- TiZn2.25Ir0.75 in Pm-3m, No. 221, randomly substituted solid solution: r²SCAN V/N 14.5 Å^3/atom
- Hf0.75Nb0.25B2 in P6/mmm, No. 191, randomly substituted solid solution: r²SCAN V/N 9.7 Å^3/atom